DFT results

gas-phase electron–ReH2 collision process yielding the ReH⁺ fragment ion, a neutral H atom and 2 free electrons / ωB97M-V//ωB97X-D3(BJ) (remark: not checked against measurements; a ground state's spin is unsure) / 0 K thermochemical limit for the reaction: 10.09 eV
β-Si3N4 (P63/m), P on Si's site next to interstitial O, charge 0, spin 1/2, about Cs symmetry, nucleus: Si with 4 N at 1.73 to 1.74 Å, 3.35 Å from the atom with the most spin, mean of 2 alike / PBEsol on HSE06 geometries / N↑ − N↓ in the atom's Voronoi cell: 0.002 electrons
α-Al2O3 (R-3c), C on Al's site next to a vacancy of Al, charge +1, spin 3/2, about C1 symmetry, nucleus: O with 4 Al at 1.85 to 2.07 Å, 2.44 Å from the atom with the most spin / PBEsol on HSE06 geometries (remark: a state with opposed spins is lower; the ground state is unsure) / ¹⁷O isotropic hyperfine coupling constant: -4.66 MHz / uniaxial hyperfine constant b of the oxygen-17 nucleus (A∥ = a + 2b): -8.91 MHz / N↑ − N↓ in the atom's Voronoi cell: 0.173 electrons
α-quartz SiO2(0001) surface with 9.7 F atoms/nm², etch step (*O)2SiF2 + HF(g) + HF(g) → (*O)SiF3 + *OH + HF(g) (HF breaking the Si-O back bond, with a second HF as the proton's relay), 1.44 nm² slab model / HSE06-D3(BJ)//r²SCAN+rVV10 (remark: not checked against measurements) / energy of co-adsorption of both molecules prior to reaction (exothermic negative): -0.50 eV / energy of reaction for infinitely separated reactants and products: 0.03 eV / reaction energy from separated reactants to separated products at the most favorable site found: -0.28 eV / energy change on forming the adsorbed products from the separated reactants: -0.21 eV
clean C54-TiSi2(001), surface Ti atom (bonded to 7 Si, and to Cl and Al of the adsorbate; 0.1 Å above the adsorbate-free surface's top heavy atom) beside reacted AlCl3 (inserted into a surface bond), adsorbed at a surface density of 0.64 × 10¹⁴ per cm² / r²SCAN ΔSCF on r²SCAN+rVV10 geometries (remark: its lab check passed, but had no case like this; the thin slab distorts; the surface is metastable, as it has a lower form; its calibration, in a metal, may not carry over; other products may be lower) / Ti 2p3/2 BE (vs. EF, one-point calibration to experiment): 453.98 eV
asymmetric 19.1° tilt grain boundary about [0001], (2 -3 1 0)/(1 -1 0 0) in hcp Ru / DFT-r2SCAN / circumradius of the largest empty Delaunay sphere through the nuclei: 2.06 angstrom
elementary step (CH3)3CN* + * → CH3C(CH2)(CH3)N* + H* on W(110) / harmonic transition-state theory on optB88-vdW//rev-vdW-DF2 (remark: the same calculation in rev-vdW-DF2 missed its lab check on barriers) / log10(kf/s⁻¹) at 200 °C: 4.1 / log10(kf/s⁻¹) at 300 °C: 5.6 / log10(kf/s⁻¹) at 400 °C: 6.7 / common logarithm of the rate constant of the back reaction in s⁻¹ per site, at 300 °C and unit coverages: 3.6
Hf(NEtMe)4 adsorbed on bare monoclinic HfO2(-111), coverage 0.76 per nm², intact / r²SCAN+rVV10 / Q_Bader(adsorbate), net: 0.09 e / vacuum-level change caused by the adsorbate: -0.63 eV
Si(001)-(2×1)-H surface with the in-plane lattice strained −3.0% from its unstrained value, reaction Si3H8(g) + H* → SiH3* + Si2H6(g) (exchange with a surface group; the molecule's Si atom gives one of its own H atoms to the leaving group, and takes the surface's) at a surface Si atom, lateral cell area of 2.22 nm² / transition-state theory on HSE06-D3(BJ)//r²SCAN+rVV10 (remark: not checked against measurements; a higher saddle may lie on the way; a lower path may exist) / log10 k (s⁻¹) for barrier crossing from the adsorbed state, 800 °C: 3.9 / log10 k (s⁻¹) for barrier crossing from the adsorbed state, 1000 °C: 5.4
gas-phase dissociation Mo(EtCp)(CO)2 → Mo(EtCp)(CO) + CO / B2GP-PLYP-D3(BJ)//ωB97X-D3(BJ) (remark: not checked against measurements; spin-contaminated) / BDE at 0 K: 2.21 eV
Ca-Zr co-doped h-BN-like GaN (8.33% Ca, 8.33% Zr of cation sites), constrained to be planar, cell and ions relaxed to zero stress, single Ga40Ca4Zr4N48 SQS cell / DFT-r2SCAN (remark: not checked against measurements) / a lattice parameter: 3.403 angstrom / c-axis lattice constant: 4.718 angstrom
3C-SiC (F-43m), Sr on C's site / DFT-r2SCAN / Sr–Si nearest-neighbour bond length for charge +1: 2.50 angstrom / Sr displacement from the ideal lattice site, charge state +1: 0.87 angstrom
amorphous indium zinc oxide with an atomic In:Zn ratio of 1:5, In atom (neighbours O at 2.04, 2.10, 2.17 and 2.33 Å; H at 1.80 and 2.35 Å; nearest metal Zn at 2.98 Å; 1.8 Å from the defect) at an O vacancy holding two H (charge 0; as two H on metals; the missing O was bonded to 3 In; nearest metals In at 2.0 Å, In at 2.3 Å, In at 2.8 Å, Zn at 3.5 Å and Zn at 3.6 Å) / DFT-r2SCAN (remark: not checked against measurements; a learned potential made the glass; with the core hole its sign may differ) / initial-state contribution to the In 1s binding energy shift from the average over In atoms in the defect-free film: 0.18 eV / initial-state contribution to the In 1s binding energy shift, referenced to the same atom with no defect present: 0.13 eV
aqueous In–As oxidation reaction between H2O2 and the InCl2(H2O)–AsH2 molecular cluster model of InAs, with 3 extra water molecules treated explicitly, 1 mol L⁻¹ etchant, oxidation via a multistep mechanism / r²SCAN-D4/SMD//B3LYP-D4 (remark: this method missed its lab check; no saddle was found, so a constrained structure stands in for it; includes the metal's uptake of water; the metal may hold too few waters) / Gibbs free energy change ΔG on going from the separated reactants to the second TS (In–As scission) at 25 °C: -241.8 kJ/mol
ZnO (P6_3mc, hexagonal), Cu solute atom at an Zn lattice site near the I1 SF on (0001), defect charge of -1 / HSE06 on r²SCAN geometries (remark: not checked against measurements; the charge may not stay on the guest) / dopant segregation energy at the site closest to the fault plane, taken from the side of the polar fault with the lower dopant energy, negative values meaning segregation is favored: -0.003 eV / dopant segregation energy at the most favorable site near the fault, taken from the side of the polar fault with the lower dopant energy, negative values meaning segregation is favored: -0.091 eV
CrB-type ZrAl / DFT-PBEsol (remark: not checked against measurements) / ρλ along the a axis at constant λ: 7.23 ×10⁻¹⁶ Ω m² / resistivity–mean free path product for transport along b, constant-λ approximation: 22.0 ×10⁻¹⁶ Ω m² / ρλ along the c axis at constant λ: 20.6 ×10⁻¹⁶ Ω m² / orientation-averaged ρ₀λ figure of merit in the constant-mean-free-path approximation: 12.9 ×10⁻¹⁶ Ω m²
tetragonal (P4mm) PbTiO3(001) sandwiched between short-circuited Pd(001) electrodes, 16 cation planes thick, ending in TiO2 below and PbO above, fcc Pd strained to fit the film, abrupt single-domain model, polarized toward the top interface / PBEsol on r²SCAN+rVV10 geometries (remark: the same calculation in HSE06 missed its lab check) / n-type Schottky barrier with polarisation pointing away from the interface: 0.95 eV / Schottky barrier for electrons ΦBn (P toward the contact): 0.52 eV / p-type Schottky barrier with polarisation pointing away from the interface: 0.73 eV / EF − EV at the interface that the polarisation points towards: 1.16 eV
gas-phase reaction SiI2(CH3)2 → SiI2CH2 + CH4 / r²SCAN-D4//PBE0-D3(BJ) (remark: not checked against measurements) / molar enthalpy of reaction at 298 K: 232.4 kJ/mol
ionizing electron–molecule collision e + Cu(PF3) → PF3 + Cu⁺ + 2e in the gas phase / B2GP-PLYP-D3(BJ)//ωB97X-D3(BJ) (remark: not checked against measurements) / 0 K thermochemical limit for the reaction: 8.17 eV
the reaction BCl2* → BCl* + Cl* on Mo(110) precovered with 23.2 B per nm², 1.12 nm² cell / optB88-vdW//rev-vdW-DF2 (remark: the same calculation in rev-vdW-DF2 missed its lab check on clean surfaces' barriers) / ETS − EIS, with the adsorbed reactant as initial state: 0.29 eV / reverse barrier referenced to the products adsorbed separately: 0.91 eV / transition-state destabilisation relative to the clean surface, both energies referenced to the gas (positive = less stable): 0.71 eV
amorphous InGaZnO4 of low density (5.24 g/cm³), 96 O atoms, defect-free, quenched sample 1 / DFT-r2SCAN (remark: not checked against measurements; a learned potential made the glass) / mean initial-state ΔEB(O 1s) for the 3 sites with 3 In + 1 Zn coordination (zero at the mean of all O sites): 0.10 eV / mean initial-state ΔEB(O 1s) for the 8 sites with 1 In + 2 Ga coordination (zero at the mean of all O sites): 0.05 eV / average initial-state O 1s XPS chemical shift from the overall mean binding energy for the 4 atoms coordinated to 1 In, 2 Ga and 1 Zn: 0.02 eV / average initial-state O 1s XPS chemical shift from the overall mean binding energy for the 22 atoms coordinated to 1 In, 1 Ga and 1 Zn: -0.01 eV / average initial-state O 1s XPS chemical shift from the overall mean binding energy for the 8 atoms coordinated to 1 In, 1 Ga and 2 Zn: 0.28 eV / mean initial-state ΔEB(O 1s) for the 3 sites with 1 In + 2 Zn coordination (zero at the mean of all O sites): -0.47 eV
organosilicate glass (SiCOH) in porous form (methyl:Si = 2:3, cell formula Si27C18O45H54), reaction Si-CH3 + HCl → Si-Cl + CH4 of one molecule with one Si-CH3 bond, mean of representative bonds, n = 3 / PBE0-D3(BJ) on r²SCAN+rVV10 geometries (remark: the same calculation in r2SCAN+rVV10 missed its lab check on reaction energies; the glass is a bond-switching model) / energy of reaction (referenced to the free gas and pristine glass, with the byproduct desorbed to the gas phase, negative when favorable): -0.97 eV
interstitial O in a heterostructure of monoclinic HfO2(010) between Pt(111) electrodes, interface 2, 1.9 Å from the electrode's surface plane, 9.4×10¹³ /cm² / DFT-r2SCAN (remark: one site in one model; only its sign was checked against measurements) / change in n-type Schottky barrier height, ΔSBH_n (positive with rising EWF): 0.20 eV
B-substituted InGaZnO4 (R3m, 25% of the Ga sublattice, 3.1×10²¹ cm⁻³), crystal with Ga and Zn in separate layers, periodic array of neutral dopants, at the undoped r2SCAN lattice, site symmetry 3m, no spin-orbit coupling / LAK on r²SCAN geometries (remark: not checked against measurements; the valence band edge is ill-defined) / calculated average position of the impurity-derived gap band with respect to the valence band top: 0.20 eV / calculated onset of the in-gap impurity band (VBM set to zero): 0.07 eV / calculated E_top − E_VBM for the impurity band in the gap: 0.35 eV / in-gap impurity band filling: 100 % / B contribution to the impurity band in the band gap: 0.0 % / fraction of the in-gap impurity band localized on the nearest neighbors of B: 41 %